At the r2SCAN+rVV10//rev-vdW-DF2 level, the surface reaction CH3O_ads → HCHO_ads + H_ads on CoAl(110), Al/Co termination (remark: not checked against measurements; the slab's lower magnetic state isn't used) shows a ΔE_rxn (species adsorbed separately) of -0.27 eV.
According to r²SCAN, a Zn atom (bonded to 4 O; to 5 O without the defect; 2.39 Å from the defect) at an O vacancy (charge +2; the missing O was bonded to 1 Ga and 3 Zn; nearest metals Zn at 2.1 Å, Zn at 2.4 Å, Ga at 2.5 Å, Ga at 2.9 Å and Zn at 3.2 Å) in amorphous mixed oxide of indium, gallium and zinc in the atomic proportions 1:3:6 (remark: not checked against measurements; a learned potential made the glass; the structure isn't a minimum in HSE06; includes a lasting rearrangement of the glass; without the cell's charged background, about 0.2 eV higher per unit of positive charge; with the core hole its sign may differ) has a Zn 1s XPS binding energy shift (initial-state approximation) referenced to the mean of all Zn sites in the defect-free film of 0.10 eV and an initial-state zinc 1s core-electron binding energy minus that of the same atom without the defect of 0.38 eV.
At the ωB97M-V//ωB97X-D3(BJ) level, the gas-phase dissociative ionization e⁻ + Ir(MeCp)(C4H6) → Ir(C4H6) + MeCp⁺ + 2 e⁻ (ligand: butadiene) (remark: not checked against measurements; a ground state's spin is unsure) shows a thermodynamic threshold (T = 0 K) of 13.54 eV.
At the ωB97M-V/SMD//B3LYP-D4 with no outer waters level, [WOF2(OH)(H2O)2]⁰(aq) (distorted octahedron, spin multiplicity 2) shows a HOMO level of -7.973 eV, a lowest virtual orbital energy εL (possibly a diffuse state) of 0.634 eV, a ΔE_solv (continuum model) of -199.3 kJ/mol and an electric dipole moment of 15.98 D.
At the ωB97X-D3(BJ) level, gas-phase protolytic ligand exchange between Zn(C2H5)2 and HN(CH3)2 forming Zn(N(CH3)2)(C2H5) and C2H6 shows a distance between the Zn and C atoms of the reacting bond in the first reactant of 1.96 angstrom, a Mayer bond order of the reacting Zn-C bond in the first reactant of 0.97, a Hirshfeld stockholder charge of the first reactant's zinc atom of 0.48 e, a separation between the H and N atoms of the second reactant's reacting bond of 1.01 angstrom and a Mayer bond order in reactant 2 of the H–N bond involved in the reaction of 0.98.
According to ωB97M-V//r2SCAN+rVV10, the etch step *Hf + *OH + HI(g) → *Hf-I + H2O(g) (HI turning OH into H2O) on hydroxylated monoclinic HfO2(-111), OH_t = 2.3 nm⁻² and OH_br = 2.3 nm⁻² (t = terminal, br = bridging) (simulation cell with a 1.31 nm² cross-section parallel to the surface) (remark: not checked against measurements) has a binding energy of the reactant on the surface before reaction (negative if bound) of -0.58 eV, a net reaction energy including product desorption, relative to the separated reactants of -0.48 eV, a reaction energy ΔE = E(separated products) − E(separated reactants), best site found of -0.55 eV, an E(adsorbed products) − E(separated reactants) of -1.68 eV and a desorption energy of the volatile product of 1.20 eV.
According to rev-vdW-DF2, the reaction Mo(C6H6)* → Mo(cyclo[CCHCHCHCHCH])* + H* on Si-terminated Mo3Si(110) has a breaking C-H bond distance at the TS of 1.77 angstrom, a ν‡ (magnitude of the imaginary frequency, fixed slab) of 844 cm^-1, a q_Bader(ads) at the TS of -0.13 e and a ΔZPE‡ (forward) of -0.19 eV.
According to ωB97M-V/SMD//B3LYP-D4, the second transition state in the aqueous cleavage of the Si-Si bond of SiH(SiH3)2-SiH3 (a cluster model of silicon) by F⁻ (3 further explicit waters, etchant at 1 mol/L, direct path with no adduct; at this point: H transfer) has a net atomic charge of the silicon centre from intrinsic atomic orbitals of 0.76 e and an IAO partial charge of the leaving silicon atom of -0.03 e.
According to B3LYP-D4/C-PCM, Si-Si bond scission by HF(aq) in Si(GeH3)2(OH)-SiH3 (a molecular model of SiGe) (3 additional explicit water molecules, 1 M etchant, associative mechanism) (remark: this method missed its lab check) has a Gibbs free energy rise ΔG (25 °C, between the two barrier-defining points of ωB97M-V) of 112.6 kJ/mol.
According to DD-RSH-CAM, a Ti substitutional on Ge (Ti(Ge)) in cristobalite-like germanium diselenide [I-42d, no. 122] (remark: a charge may not be stable; a further charge may be stable; this method missed its lab check) has a lowest stable net charge of -2 e.
According to r2SCAN+rVV10, w-ZnO containing uncompensated V_O at 6.25% of the O sites (Zn48O45 periodic cell, no epitaxial constraint, relaxed lattice) (remark: this method missed its lab check) has an electronic dielectric constant in the basal plane of 4.56 and a high-frequency dielectric constant parallel to the c axis of 4.65.
According to r²SCAN, D0a TiCu3 (a < c < b) has an a-axis lattice constant of 4.271 angstrom, a length of lattice vector b of 5.381 angstrom and a cell length c of 4.385 angstrom.
According to harmonic transition-state theory on optB88-vdW//rev-vdW-DF2, the reaction RhCp(CO)* → Rh(Cp)* + CO* on Si-terminated MnP-type RhSi(011) (axes b < a < c) (remark: the same calculation in rev-vdW-DF2 missed its lab check on barriers) has a 200 °C forward rate constant, log10(k/s⁻¹) of 12.4, a 300 °C forward rate constant, log10(k/s⁻¹) of 12.4, a 400 °C forward rate constant, log10(k/s⁻¹) of 12.5 and a log10 of the reverse rate constant in s⁻¹ at 300 °C, per site at unit coverages of 11.4.
At the LAK on r2SCAN geometries level, a Zn atom (bonded to 4 O; 2.48 Å from the defect) at interstitial H (charge -1; as a hydroxyl; nearest metals Zn at 2.5 Å, Zn at 2.6 Å, Ga at 2.9 Å, In at 3.4 Å and Ga at 3.5 Å) in amorphous mixed oxide of indium, gallium and zinc in the atomic proportions 1:1:2 (remark: such values missed their lab check; a learned potential made the glass; metals trap two of the electrons, and in HSE06 such forms are almost never as stable as charge +1) shows a ⁶⁷Zn quadrupolar coupling constant C_Q of 23.7 MHz.
At the PBE0-D3(BJ)//ωB97X-D3(BJ) level, the electron-induced heterolysis Ni(NH2)2 → Ni(NH2)⁺ + NH2⁻ in the gas phase (remark: not checked against measurements) shows a thermodynamic threshold (T = 0 K) of 10.29 eV.
At the binary-encounter-Bethe (BEB) theory on Hartree-Fock orbitals with an ωB97M-V threshold level, gaseous IrO(OH)2 (name: dihydroxooxoiridium) (remark: not checked against measurements; Hartree-Fock's electronic state may differ from DFT's) shows a σ_ion (total, electron impact, 10 eV) of 0.0183 Å², a σ_ion (total, electron impact, 12 eV) of 0.155 Å², a σ_ion (total, electron impact, 15 eV) of 0.761 Å², a σ_ion (total, electron impact, 20 eV) of 2.38 Å², a σ_ion (total, electron impact, 30 eV) of 5.35 Å² and a σ_ion (total, electron impact, 50 eV) of 8.15 Å².
According to PBE0-D3(BJ)/SMD//B3LYP-D4, the Ge-Ge bond-breaking step in germanium etching by aqueous F⁻ (cluster model Ge(GeH3)2(OH)-GeH3) (3 additional explicit water molecules, 1 M etchant, direct pathway without adduct formation) (remark: this method missed its lab check; no saddle was found, so a constrained structure stands in for it) has a relative Gibbs free energy of TS1 (Ge-F bond making, Ge-Ge bond breaking, 25 °C, separated reactants = 0) of 121.9 kJ/mol.
At the r2SCAN+rVV10 level, the band of the antisymmetric Ga-N stretch of NH bonded to three Ga (mixed with the skeletal bend at NH bonded to three Ga; 2 modes per cell) at the reacting site after the step H2O(g) → OH* + H* (at two bonded surface atoms (bare Ga and bare N)) on clean GaN(10-10) (cell covering 1.3 square nanometres) (remark: the product may have lower forms; less sure, as it couples to atoms that were held) shows an intensity-weighted average harmonic wavenumber of 589 cm^-1 and a vibrational wavenumber in the harmonic approximation with hydrogen exchanged for deuterium of 538 cm^-1.
According to r2SCAN+rVV10//rev-vdW-DF2, solid Ir(C6H8)(C5H4Me) (C6H8 has SMILES C1=CCCC=C1) (molecular crystal, space group P21/c, 4 formula units per primitive cell) (remark: the same calculation in rev-vdW-DF2 missed its lab check on differences between like compounds; melting and decomposition are ignored) has a base-10 logarithm of the vapor pressure in Pa at 25 °C of -1.4, a base-10 logarithm of the vapor pressure in Pa at 75 °C of 1.2, a base-10 logarithm of the vapor pressure in Pa at 125 °C of 3.1 and a sublimation point at 1 Torr of 372 K.
According to DD-PBE0 on HSE06 geometries, a C substitutional on Al (C(Al)) in aluminum nitride (charge +2, spin 1/2, about Cs symmetry, nucleus: Al with 4 N at 1.89 to 1.90 Å, 4.61 Å from the atom with the most spin, mean of 2 alike) has a ²⁷Al CQ of 1.65 MHz and a net spin within the atom's Voronoi cell of 0.004 electrons.
According to HSE06 on r2SCAN geometries, an O atom (bonded to 1 In, 1 Ga and 1 Zn; 3.50 Å from the defect) at an O vacancy holding two H (charge 0; as two H on metals; the missing O was bonded to 4 In; nearest metals In at 2.1 Å, In at 2.3 Å, In at 2.3 Å, In at 2.5 Å and Zn at 3.5 Å) in underdense amorphous InGaZnO4 of density 5.53 g/cm³ (remark: such values missed their lab check; a learned potential made the glass; the structure isn't a minimum in HSE06) has a ¹⁷O quadrupole coupling C_Q (eQV_zz/h) of 5.95 MHz.
According to HSE06 on r2SCAN geometries, an O atom (bonded to 3 In; 3.26 Å from the defect) at interstitial H (charge +1; as a hydroxyl; nearest metals Ga at 2.4 Å, In at 2.7 Å, Ga at 2.8 Å, Ga at 3.0 Å and In at 3.2 Å) in amorphous InGaO_x (In/Ga = 2/1) (remark: such values missed their lab check; a learned potential made the glass) has a ¹⁷O quadrupole coupling C_Q (eQV_zz/h) of 4.67 MHz.
At the r2SCAN+rVV10//rev-vdW-DF2 level, the dissociation of adsorbed SiF3CH3 into adsorbed SiF2CH3 and F on W(110) (remark: not checked against measurements) shows a ΔE_rxn (species adsorbed separately) of -0.77 eV.
According to PBEsol ΔSCF on r2SCAN+rVV10 geometries, a C atom (bonded to 2 N, and to O of the surface) of intact adsorbed 1,3-dimethylimidazol-2-ylidene on Ru(0001) with one hcp-bound O atom per four top-layer Ru atoms (2×2 periodicity) (adsorbed at a surface density of 0.99 × 10¹⁴ per cm²) (remark: not checked against measurements; a bond of the surface opens) has a core-level C 1s binding-energy shift (relative to C bonded to 2 N in gaseous IMe, after adding the adsorbate-free surface's work function) of 2.92 eV.